r2SCAN+rVV10 gives RbBiTi2O6 (space group #107) a volume of 13 Å³/atom.
r2SCAN predicts that Mn5S6 (space group #12) has a volume of 18 Å³/atom.